rVV10 predicts that Si substituting for Sb (next to 4 Se and 2 Te) in Bi4Sb2Se4Te5 (space group P1) (1 in 4) has an energy of substitution of 0.7 eV.
r2SCAN+rVV10 predicts that the point defect Br_Te in CoTe (space group P4/nmm, #129) (1 in 16) has an energy of substitution of 0.4 eV.
r2SCAN+SOC gives La6RuSn2 (space group P-62m, #189) a near-Fermi-level density of states (DOS, window half-width ≈ 0.2 eV) of 1.068 states/eV per atom.
HISS predicts that a (100) slab of ordered Cd0.4Zn0.6S0.4Se0.6 (space group Imm2, #44) (4.0 Å film) has an ionization energy of 6.5 eV.